- Gd2PdN2 in #139: r2SCAN largest atomic moment 6.86 μB, magnetisation 2.09 T, size of the spin polarisation at Fermi level 98 %, lead of parallel spins over the best other order 0.0 meV per magnetic atom